Simulation summary

compound  symmetry  method  lattice constant a [Å]  experiment
Be3Mn4Si3O12S  P-43n  BEEF-vdW  8.351  a = 8.291 Å (helvite)